First-principles data

When K8Al2O7 (space group Pa-3) is calculated with r²SCAN, the net magnetic moment is 0.00 μB per atom.